Computed values

crystal	space group	system	theory	remark	result
Ir(Me-amd)(CO)2 adsorbed on Ir(111) precovered with 1.9 Me-amd per nm²	-	1.61 nm² cell, Me-amd: N,N'-dimethylacetamidinate	rev-vdW-DF2	-	net charge of the adsorbed species by Bader analysis -0.60 e; ΔWF on adsorption 0.20 eV; top harmonic vibrational frequency of the adsorbed species 3028 cm⁻¹
amorphous indium gallium zinc oxide with an atomic ratio of In:Ga:Zn = 3:1:2	-	In atom (bonded to 6 O; 3.78 Å from the defect) at two interstitial H from a split H2 (charge 0; as one H on metal and a hydroxyl; the metals nearest to either H are Zn at 1.6 Å, Zn at 1.9 Å, Ga at 2.3 Å, Zn at 2.5 Å and In at 2.7 Å)	HSE06 on r2SCAN geometries	such values missed their lab check, which had only other elements; a learned potential made the glass; includes a lasting rearrangement of the glass	¹¹⁵In quadrupolar coupling constant C_Q -133 MHz
individual NO molecule on an unsupported graphene monolayer containing a single-ring six-vacancy cluster with 6 O_C substitutions on its rim	-	in its physisorption well on the way out	RPBE-D3(0) on r2SCAN+rVV10 geometries	-	total spin magnetic moment 1 Bohr magnetons
InGaZnO₄ (amorphous, low density, 5.24 g/cm³)	-	O atom (bonded to 1 In and 2 Ga; to 1 In, 2 Ga and 1 Zn without the defect; 2.42 Å from the defect) at an O vacancy (charge +2; the missing O was bonded to 1 In, 1 Ga and 1 Zn; nearest metals Ga at 2.4 Å, In at 2.5 Å, Zn at 2.6 Å, Ga at 2.8 Å and Zn at 3.3 Å)	HSE06 on r2SCAN geometries	such values missed their lab check; a learned potential made the glass	¹⁷O quadrupole coupling C_Q (eQV_zz/h) 5.02 MHz
Al₂Pt	#225	cubic fluorite, compressed along [111] with the remaining strain components free to relax	DFT (r2SCAN)	-	stored elastic energy at 0.8% strain in compression 0.5 meV atom⁻¹; stored elastic energy at 2% strain in compression 2.9 meV atom⁻¹; stored elastic energy at 4% strain in compression 11.8 meV atom⁻¹; stored elastic energy at 6% strain in compression 27.9 meV atom⁻¹
Al-on-Hf substitutional defect near the amorphous HfO₂/amorphous InGaZn₄O₇ heterointerface	-	1.0 Å into the amorphous HfO2 from interface 1, at a site bonded to 5 O, Fermi level at the VBM of amorphous InGaZn4O7, against fcc Al and hcp Hf	HISS	one site in one model; a hybrid's energy for a metal is a doubtful reference; not checked against measurements	formation energy for a defect charge of 0 3.75 eV; formation energy for a defect charge of -1 5.27 eV
corundum (Al₂O₃)	-	rhodium interstitial defect (Rhᵢ), charge +1, spin 1, about S6 symmetry, nucleus: O with 4 Al at 1.85 to 1.98 Å, 4.66 Å from the atom with the most spin, mean of 6 alike	r2SCAN on HSE06 geometries	-	electric quadrupole interaction constant eQV_zz/h of O-17 2.25 MHz; N↑ − N↓ in the atom's Voronoi cell 0.003 electrons
bare Cu(111)	-	O atom (in NO2; bonded to N, and to Cu of the surface; one of 2 alike) of reacted HNO3 (split into NO2 (on Cu) and OH (on Cu)), coverage 1.14 per nm²	r2SCAN+rVV10	other products may be lower	d(O–N) 1.25 Å; oxygen–copper bond distance to the surface 2.00 Å; height above the topmost non-hydrogen atom of the adsorbate-free surface 2.0 Å